Compound & Space group & System & Theory & Formation energy [eV] \\
\hline
ZrPd12Bi3 & P4/mmm & neutral Bi vacancy (site 2 of 2), 32-atom cell, from the pure elements & SevenNet-0 (machine-learned potential) & 2.02 \\
Al$_4$O$_7$V & Cmcm, orthorhombic & neutral missing Al atom (Va$_{Al}$) (site 2 of 2), 48-atom cell, chemical potentials of the pure elements & r2SCAN+D3(BJ) & 4.58 \\